crystal, symmetry, system, functional, remark, result
the reaction MoH2Cp2* + H* → MoH2(Cp)* + CpH* on Si-terminated tetragonal MoSi2(112) precovered with 7.3 H per nm², -, 1.65 nm² cell, harmonic transition-state theory on rev-vdW-DF2, "this method missed its lab check on clean surfaces' barriers; the surface itself rearranges; the path may rise further; only an estimate, as no saddle converged; may be too fast, as any rise to the separated fragments isn't counted", "log10 of the forward rate coefficient in s⁻¹ per surface site at 200 °C, for unit coverages of the reactants -4.9; log10 of the forward rate coefficient in s⁻¹ per surface site at 300 °C, for unit coverages of the reactants -1.8; log10 of the forward rate coefficient in s⁻¹ per surface site at 400 °C, for unit coverages of the reactants 0.3"
reaction SiH3CH3* → CH3* + SiH3* on Co/Si-terminated CoSi(100) precovered with 0.6 iPr-dad per nm², -, "1.56 nm² cell, iPr-dad: 1,4-diisopropyl-1,4-diazabutadiene", rev-vdW-DF2, not checked against measurements; an adsorbed state may be short-lived; it may split as it lands, reaction energy with each species adsorbed separately -0.23 eV
the reaction Ir(cod)(Cp)* → Ir(Cp)* + cod* on Ir(111) precovered with 7.4 O per nm², -, "1.61 nm² cell, cod: 1,5-cyclooctadiene", harmonic transition-state theory on rev-vdW-DF2, "this method missed its lab check on clean surfaces' barriers; any barrier to entering the layer is left out; DFT didn't follow the whole path; may be too fast, as any rise to the separated fragments isn't counted", "log10 of the reactive uptake coefficient at 300 °C, excluding site blocking by the layer -4.9"
cleavage of Si2Cl6* to 2 SiCl3* on Si-terminated CoSi2(111) at 3.6 CO nm⁻² precoverage, -, surface cell area 1.12 nm², harmonic transition-state theory on r2SCAN+rVV10//rev-vdW-DF2, "the same calculation in rev-vdW-DF2 missed its lab check on clean surfaces' barriers; only an estimate, as no saddle converged; may be too fast, as any rise to the separated fragments isn't counted", "log₁₀ of the forward rate constant k_f (s⁻¹) at 200 °C -2.1; log₁₀ of the forward rate constant k_f (s⁻¹) at 300 °C 0.4; log₁₀ of the forward rate constant k_f (s⁻¹) at 400 °C 2.2; log10 of the reactive uptake coefficient at 300 °C, excluding site blocking by the layer -11.3"
AlN, -, "vacancy-Y pair (V(Al)–Y(Al)), charge -1, spin 1, about Cs symmetry, nucleus: Al with 4 N at 1.78 to 1.92 Å, 3.14 Å from the atom with the most spin, mean of 2 alike", r2SCAN on HSE06 geometries, the isotropic part lacks core polarization, ²⁷Al Fermi contact coupling A_iso -3.96 MHz; ²⁷Al anisotropic hyperfine constant b (A∥ = a + 2b) 0.38 MHz
rhombohedral LaAlO3, No. 167, Al-site Hf (Hf(Al)), r²SCAN, -, "nearest-neighbour Hf–O distance, charge state +1 2.01 Å; distance of the Hf atom from the lattice site, charge +1 0.00 Å"
amorphous InGaZnO4 with 6.9 OH per nm², -, "Si atom (in C2H7NSi; bonded to H and N, and to 2 O of the surface) of the adsorbed product of the step O-H* + O-SiH(NMe2)2* → (O)2SiH(NMe2)* + HNMe2 (earlier: SiH(NMe2)3 binds at O-H and loses NMe2 as HNMe2), coverage 0.86 per nm²", r2SCAN ΔSCF on r2SCAN+rVV10 geometries, "its lab check passed, but had no case like this; one small patch, and a learned potential made the glass; the surface is metastable, as it has a lower form; the product may have lower forms", "Si 2p3/2 binding energy (referenced to the vacuum level of the adsorbate-free surface, calibrated to one measured line) 105.96 eV"
amorphous In-Zn oxide (In:Zn = 1:1), -, "O atom (bonded to 2 In and 1 Zn at 1.88 to 2.10 Å), defect-free, quenched sample 6", r²SCAN, such values missed their lab check; a learned potential made the glass, ¹⁷O quadrupolar coupling constant C_Q 4.03 MHz; asymmetry parameter of the nuclear quadrupole interaction 0.73
a single Mn adatom on Rh(111) under 3% of biaxial compression, -, -, PBEsol, the same calculation in r2SCAN+rVV10 missed its lab check on metal adatoms, atomic adsorption energy with respect to the isolated atom (negative means binding) -3.892 eV
HfSiO4, I41/amd, "La on Hf's site next to a vacancy of O, charge 0, spin 1/2, about Cs symmetry, nucleus: Hf with 7 O at 2.04 to 2.25 Å, 3.16 Å from the atom with the most spin", DD-PBE0 on HSE06 geometries, this charge is never the stable one, site spin magnetisation (Voronoi-cell integration) 0.040 electrons
lone Cr adatom on Cl/Si(111) with every first-layer Si atom bearing one Cl, -, -, rev-vdW-DF2, "the same calculation in r2SCAN+rVV10 missed its lab check on metal adatoms; the adatom is metastable, as it's lower once it enters or rearranges the surface", atomic adsorption energy with respect to the isolated atom (negative means binding) -1.781 eV
"CH2C(C)CH(ads) → CH2CC(ads) + CH(ads) on η2-phase CuAl(001), Al/Cu-terminated, Miller indices referred to axes b < c < a", -, -, r2SCAN+rVV10//rev-vdW-DF2, the same calculation in rev-vdW-DF2 missed its lab check, energy barrier for the surface reaction from the adsorbed initial state 1.37 eV
Al, No. 225, "magnesium atoms randomly occupying aluminum lattice sites, concentration of 5.8 per 100 host sites", PBEsol, -, closest Mg···Mg contact 2.89 Å; shortest Mg–Al distance 2.84 Å; closest Al···Al contact 2.79 Å
electron-induced fragmentation of a free TiCl3(OAc) molecule into TiCl3 + OAc⁺ + 2e⁻ with the ion in a rearranged structure, -, -, CCSD(T)//ωB97X-D3(BJ), not checked against measurements; some of this molecule's thresholds have a large triples correction, thermochemical threshold at 0 K 11.97 eV
C on Ga's site near the interface of Al2O3 on GaN(0001), -, "5.9 Å into the GaN from interface 1, the Ga face, (0001), of GaN against Al2O3", TASK, one site in one model; shallow levels aren't counted, thermodynamically stable charge state for E_F at the GaN valence band maximum 1 e; stable charge q at the GaN conduction-band edge Fermi level position 0.00 e
reaction Ru(C6H6)(chd)* → Ru(cyclo[CH2CHCHCHCHCH])(C6H6)* + H* on Al-terminated RuAl(100) precovered with 16.1 H per nm², -, "1.61 nm² cell, chd: 1,3-cyclohexadiene", r2SCAN+rVV10//rev-vdW-DF2, the same calculation in rev-vdW-DF2 missed its lab check on clean surfaces' barriers; DFT didn't follow the whole path; it binds differently on the clean surface, "change in transition-state energy from the clean surface, with both energies relative to the gas -0.16 eV"
C2H2* → CHC* + H* on Si-terminated HfSi(210) (b < c < a), -, -, optB88-vdW//rev-vdW-DF2, not checked against measurements, reaction energy with each species adsorbed separately 0.54 eV
dissociation of adsorbed SiH3N(CH3)2 into SiH2N(CH3)2* and H* on Si-terminated NiSi2(111) bearing 7.8 CO per nm², -, surface cell area 1.15 nm², r2SCAN+rVV10//rev-vdW-DF2, the same calculation in rev-vdW-DF2 missed its lab check on clean surfaces' barriers; the surface itself rearranges; an adsorbed state may be short-lived; the layer has a lower arrangement that the search missed; the layer is metastable, energy barrier for the surface reaction from the adsorbed initial state 0.76 eV
hydroxylated α-Al2O3 (0001) facet with bridge-bonded OH at a surface concentration of 15.3/nm², -, "C atom (bonded to 3 H and Al; C-Al 2.03 Å) of intact adsorbed Al2Me6, 0.73 nm⁻² coverage", r2SCAN ΔSCF on r2SCAN+rVV10 geometries, "not checked against measurements; partly dissociated, with a bond stretched by over 18%", core-level C 1s binding-energy shift (relative to C bonded to 3 H and Al in gaseous Al2Me6) -1.24 eV; initial-state part of the C 1s shift (relative to C bonded to 3 H and Al in gaseous Al2Me6) -0.16 eV; final-state (screening) part of the C 1s shift (relative to C bonded to 3 H and Al in gaseous Al2Me6) -1.08 eV
interstitial nitrogen near the interface of SiO2 on Si3N4, -, "a-SiO2, distance to interface 1 = 5.6 Å, q = 0: bonds to 1 O + 1 Si, q = -1: bonds to 1 O + 2 Si", HSE06, one site in one model; this method missed its lab check, isotropic 14N hyperfine parameter at the most spin-polarized atom in charge state 0 29.2 MHz
amorphous SiOₓ with x = 1.75 (modelled as Si40O70), -, "reaction Si-Si + HCl → Si-Cl + H-Si of one molecule with one Si-Si bond, at one 2.35 Å bond picked for a low transition state, with the attacked Si bonded to 3 O and 1 Si, and the leaving Si to 3 O and 1 Si at angles of 105°, 112° and 116° to the bond", r2SCAN+rVV10, "barely checked against measurements; the glass is a bond-switching model; other bonds change too; probably about 0.2 eV too low, to judge by coupled cluster on molecules", E_TS (vs. free gas + empty glass) 0.92 eV; transition-state energy above the molecule's lowest state beside the bond 1.41 eV
reaction Ru(CH3)Cp(CO)2* → Ru(cyclo[CCHCHCHCH])(CH3)(CO)2* + H* on Ru(0001) precovered with 7.5 CO per nm², -, surface cell area 1.59 nm², harmonic transition-state theory on rev-vdW-DF2, "this method missed its lab check on clean surfaces' barriers; may be too fast, as any rise to the separated fragments isn't counted", "log₁₀ of the forward rate constant k_f (s⁻¹) at 200 °C 7.7; log₁₀ of the forward rate constant k_f (s⁻¹) at 300 °C 8.6; log₁₀ of the forward rate constant k_f (s⁻¹) at 400 °C 9.2; log10 of the reactive uptake coefficient at 300 °C, excluding site blocking by the layer 0.0"
wet-etch step in which aqueous HF2⁻ and NH4⁺ together break the Si-N bond of the SiCN model Si(CH3)(NH2)2-NHSiH3, -, associative route in 1 M pre-associated etchant with 3 extra explicit solvent waters, ωB97M-V/SMD//B3LYP-D4, this method missed its lab check, "relative free energy of the product complex (PC) at 25 °C, with the sum of the isolated reactants set to zero -43.2 kJ/mol"
(100) facet of LiF, -, "top Li atom (originally bonded to 5 F) carrying 1 CF3COO (the surface has 1 F fewer), 1.18 nm² surface cell", r2SCAN+rVV10, -, "Bader net atomic charge (NAC) of Li 0.91 e; combined Bader charge of the ligands -0.94 e; displacement of the Li atom toward the vacuum 0.09 Å; bond length from the Li atom to its nearest bonded surface atom 1.90 Å; CN of Li to the surface (remaining bonds, excluding ligands) 4"
hydroxylated (001) surface of anatase TiO2 with 4.7 terminal OH groups per nm², -, "Cl atom (bonded to Si, and to Ti of the surface; one of 2 alike) of intact adsorbed SiHCl3, 0.78 nm⁻² coverage", PBEsol ΔSCF on r2SCAN+rVV10 geometries, not checked against measurements; the real surface's full reconstruction is left out, Cl 2p3/2 XPS chemical shift referenced to the Cl atom bonded to Si in the free SiHCl3 molecule -2.02 eV
β-Ga2O3, No. 12, "Ti-Si pair (Ti(Ga)–Si(Ga)), charge +1, spin 1/2, on the Ga site with 4 O at a mean 1.84 Å and the Ga site with 6 O at a mean 2.00 Å, about Cs symmetry, nucleus: Ga with 6 O at 1.93 to 2.08 Å, 3.07 Å from the atom with the most spin, mean of 2 alike", DD-PBE0 on HSE06 geometries, -, ⁶⁹Ga nuclear quadrupole coupling eQV_zz/h -7.73 MHz; site spin magnetisation (Voronoi-cell integration) 0.006 electrons
fluorinated bixbyite-type Y2O3(111) with 3.1 F atoms/nm² in bridge sites, -, "surface Y atom (bonded to 5 O, and to O of the adsorbate; 1.4 Å below the adsorbate-free surface's top heavy atom; one of 3 alike) beside reacted HCOOH (split into CHO2 (on Y) and H (on O)), 0.52 nm⁻² coverage", PBEsol ΔSCF on r2SCAN+rVV10 geometries, "its lab check passed, but had no case like this; its calibration, in a metal, may not carry over; other products may be lower; less sure for a transition metal in a compound", "Y 3d5/2 binding energy (referenced to the vacuum level of the adsorbate-free surface, calibrated to one measured line) 161.37 eV"
substitutional Ni impurity at a lattice site 1.4 Å beneath the (100) surface of Mo, -, -, rev-vdW-DF2, this method missed its lab check on pure metals, E_f(Ni_Mo) referenced to solid Mo and FM bulk Ni 0.51 eV
gas-phase reaction SiF(OH)3 + H2O → Si(OH)4 + HF, -, -, PW6B95-D3(BJ)//ωB97X-D3(BJ), the same calculation in ωB97M-V missed its lab check on activation energies, 298 K activation enthalpy for the singlet channel measured from the separated-reactant asymptote 91.5 kJ/mol
cleavage by aqueous H3PO4 of the P–O bond in the PSG cluster model PO(OH)2-OPO(OH)2, -, "associative pathway, 3 additional explicit waters, etchant concentration 1 mol/L", ωB97M-V/SMD//B3LYP-D4, this method missed its lab check, "ΔG(separated reactants → reactant complex) at 25 °C -21.5 kJ/mol; ΔG_TS1 referenced to the separate reactants (P–O bond making and H transfer, T = 25 °C) 81.0 kJ/mol; Gibbs energy of the addition intermediate at 25 °C measured from the isolated reactants 66.3 kJ/mol; Gibbs free energy of TS2 (P–O bond cleavage with H transfer) relative to the separated reactants at 25 °C 67.2 kJ/mol; relative free energy of the product complex (PC) at 25 °C, with the sum of the isolated reactants set to zero -10.8 kJ/mol"
ionization of [TiO(H2PO4)2(H2O)3] in water to its conjugate base [Ti(H2PO4)2(OH)3(H2O)]⁻ and H⁺, -, "ligand, in any protonation state: phosphate", ωB97M-V/SMD//B3LYP-D4 with no outer waters and a literature proton hydration energy, this method missed its lab check; the method's mean absolute error on like measurements is 4.1 log units, pK_a at 25 °C -0.2; standard Gibbs free energy of reaction at 25 °C -1.1 kJ/mol
VSi2, No. 180, "N bound to the V vacancy, N adjacent to 4 Si, relative to the defect-free crystal and gas-phase N2, pure V as reservoir for the removed V", RPBE on rescaled r2SCAN geometries, not checked against measurements, energy of solution ΔE_sol (ZPE not included) 4.39 eV; solution energy with zero-point vibrational energy (ZPVE) evaluated at the r2SCAN level 4.40 eV